Calculated properties

LDA predicts that Co7Cu in Fm-3m has a ΔEf of 0.08 eV atom⁻¹. r2SCAN+D3(BJ) gives Hf2TiSe3S3 in P1 a ΔEf of -1.62 eV atom⁻¹.